ordered Ba0.25Sr0.75O (space group Cmmm, orthorhombic), Li-for-Sr substitution (Li_Sr), Wyckoff position 4f (0.25, 0.25, 0.5) by r2SCAN with HSE06 band edges => zero-phonon energy for electron capture at a centre of charge 0 3.45 eV, reorganization energy for electron capture by the q = 0 defect 0.80 eV, average phonon energy for electron capture in charge state 0 37 meV, S (Huang–Rhys, lower bound) for e⁻ capture at q = 0 21.4, configuration-coordinate crossing-point barrier for electron capture by the 0 charge state 2.20 eV, emission peak energy for radiative electron capture in charge state 0 2.65 eV
brownmillerite-type Ca2MnGaO5 (space group Ima2, orthorhombic), neutral vacant O site (Va_O), 8c site (0.01, 0.75, 0.24), under O-rich conditions by r2SCAN+U => formation energy before relaxation 4.64 eV, ΔM_tot 2 μB
C16H12NiO12(102) slab (space group P-1, triclinic), H termination above half a plane of H, O, O and CO2, from the bulk band edges by HSE06 => electron affinity χ 3.68 eV
lithium niobate-type MgTiO3, interstitial O (O_i) by HSE06 (remark: further charges may be stable) => (0/2-) charge transition level above the VBM 3.12 eV, (0/2-) charge transition level below the CBM 1.99 eV
(H3O)2ZrF6(11-2) slab (space group C2/c, monoclinic), F termination above F, H and F by r2SCAN+rVV10 => tensile surface stress τ averaged over in-plane directions 0.3 N/m
GaAlSb (Ga fraction 0.622) (space group F-43m, cubic), statistically disordered mixed crystal by r2SCAN+rVV10 => enthalpy of formation -0.21 eV per atom
Hg2GeSiAs4(101) slab (space group I-4, tetragonal), Hg termination above As and Ge by r2SCAN+rVV10 => WF 4.92 eV
Y2Cr2Si2C(20-1) slab (space group C2/m, monoclinic), Y termination above C and, on the other side, Cr termination above Si by r2SCAN => average surface energy 2.19 J/m^2, mean direction-averaged surface stress (tensile positive) 0.9 N/m